Computed values

## ordered In0.625Ga0.375Te [Pm]
PBEsol results
mean atomic volume: 27.7 Å^3/atom

## LuGa2Al2 [I4/mmm]
HSEsol results
density of states N(E) averaged over approximately EF ± 0.2 eV: 0.290 states/eV per atom

## Li6AsBi [P-6m2]
WC results
lowest optical phonon frequency at Γ (imaginary shown as negative): 58.44 cm⁻¹

## C16H6S6 [C2/c], at 3 GPa
optB88-vdW results
directional harmonic mean hole mass ⟨1/mh*⟩⁻¹: 0.992 m_0

## Cu3ZnAl2 [P4/mmm]
r2SCAN results
remark: doubtful: it includes the strain energy of another functional's geometry
relative energy E_rel (reference: Immm structure): 5.39 meV per atom

## MnSeO4 [Cmcm], -2.25% biaxial strain in the (001) plane, other dimensions held
PBEsol results
magnetic moment: 0.83 μ_B/atom

## Ir4Zn3Si [I4/mmm]
HSE06 results
density of states N(E) averaged over approximately EF ± 0.2 eV: 0.178 states/eV per atom
Voigt–Reuss–Hill shear modulus: 115.0 GPa
Young's modulus (Voigt–Reuss–Hill average): 298.6 GPa
c11: 416.3 GPa
c12: 168.2 GPa
c13: 174.5 GPa

## Ca2CdPSb [Cmc21], under uniaxial strain of -1% in the [100] direction
PET-OMat-S+D3(BJ) (machine-learned potential) results
strain energy Es: 0.615 meV per atom
applied uniaxial stress (σ > 0 for tension): -0.766 GPa

## KScIn2Br6 [R3], at 6 GPa
GW (G₀W₀@PBEsol) results
computed Eg (direct): 3.939 eV

## ordered PbSe0.5S1.5 [Pma2]
PET-MAD-S 1.6 (machine-learned potential) results
formation energy: -0.41 eV per atom

## ordered Cs0.5K0.5ZnBi [P-3m1]
r2SCAN results
c44: 10.67 GPa
νH: 0.227
longitudinal sound speed in the polycrystalline material: 2.753 km/s
S-wave velocity of the polycrystalline material: 1.637 km/s
Debye temperature from elastic constants: 162.9 K

## NaGaCr2O8 [C2/m], +2.4% isotropic strain within the (100) plane
PBEsol results
strain energy Es: 4.375 meV per atom
mean in-plane normal stress in the tension-positive convention: 2.354 GPa

## Cs4PtO4 [C2/m], -3% biaxial strain in the (001) plane
SevenNet-0 (machine-learned potential) results
mean atomic volume: 25.1 Å^3/atom

## Nb3VTe8 [P-6m2]
PBEsol results
remark: doubtful: it includes the strain energy of another functional's geometry
formation energy: -0.37 eV per atom

## Ti3MoSi4C8 [R3m], at 6 GPa
LAK results
density of states N(E) averaged over approximately EF ± 0.4 eV: 0.207 states/eV per atom

## CH6N3O4Re [P-1]
rVV10 results
photon energy at which the absorption coefficient reaches 10 μm⁻¹: 4.045 eV
reflectivity at 589 nm: 11.78 %
index of refraction n for 589 nm light: 2.045
absorption index k at 589 nm: 0.000
index of refraction n for 193 nm light: 1.676
absorption index k at 193 nm: 1.040